[RPBE at r2SCAN's lattice] sapphire (aluminium oxide), complex of carbon at the aluminum position and the hydrogen interstitial, charge 0, C3 symmetry, local vibrational mode: the 3rd highest of 4 (remark: its lab check passed, but had no case like this): harmonic vibrational wavenumber = 998 cm^-1
[DFT-PBEsol] clean Si(100)-p(2×2) with buckled dimers, band of the antisymmetric C-H stretch of CH3 bonded to N (the lower in wavenumber of 2 such; 2 modes per cell) at the reacting site after the step SiMe3(NMe2) → SiMe3* + NMe2*, 1.2 nm² surface cell (remark: the product may have lower forms): intensity-weighted band center in the harmonic approximation = 2920 cm^-1